Calculated properties

CuSnIrS4 [Imma] | DFT-r2SCAN | ε∞: 10.1 | lattice contribution to the permittivity ε_latt: 2.57 | refractive index (RI): 3.18 | optical anisotropy Δn: 0.174 | electronic zero-frequency reflectivity R(0): 0.272 | electronic polarizability αe: 23.6 Å³ per formula unit
Cs2AgTaS4 [Fddd] | DFT-HSE06 | ε∞: 3.69 | refractive index (RI): 1.92 | optical anisotropy Δn: 0.228 | electronic zero-frequency reflectivity R(0): 0.100 | electronic polarizability αe: 28.7 Å³ per formula unit
Pb2AuI7 [P-1] | r2SCAN and r2SCAN+rVV10 | ε∞: 7.84 | lattice contribution to the permittivity ε_latt: 14.2 | refractive index (RI): 2.80 | optical anisotropy Δn: 0.996 | electronic zero-frequency reflectivity R(0): 0.224 | electronic polarizability αe: 63.7 Å³ per formula unit
SrAl2Ge2O8 [P-3] | DFT-r2SCAN | ε∞: 2.63 | lattice contribution to the permittivity ε_latt: 4.18 | refractive index (RI): 1.62 | optical anisotropy Δn: 0.000 | electronic zero-frequency reflectivity R(0): 0.056 | electronic polarizability αe: 16.0 Å³ per formula unit